{"compound": "Mg2Zn5O7", "space_group": "R3m", "method": "vdW-DF-cx", "atomic volume [Å^3/atom]": 12.0}
{"compound": "InB₃P₄", "space_group": "#38", "method": "rVV10", "atomic volume [Å^3/atom]": 19.7}